Calculated properties

bilayer of HfSSe (Se-Hf-S from the bottom) on HfSSe (S-Hf-Se from the bottom) midway between AbC AbC and AbC BcA stacking, stacking order: bottom → top, anions: uppercase | HSE06-D3(BJ) on r²SCAN+rVV10 geometries (remark: not checked against measurements; sensitive to the layer spacing, which this method didn't relax) | relative stacking energy (AbC AbC taken as zero) 40.91 meV per unit cell